Simulation summary

Calculations on TaSbO5 (C2/c, #15) with r2SCAN yield a density of 7.46 g/cm³, an energy above competing phases of 13 meV/atom and a cohesive energy of 5.79 eV/atom. With r2SCAN+rVV10, we obtain for intermetallic Mg5Rh3 (P4/mmm, #123) a density of 5.53 g/cm³, an energy above competing phases of 1 meV/atom, a cohesive energy of 3.73 eV/atom and a states at Fermi level of 0.36 per eV per atom.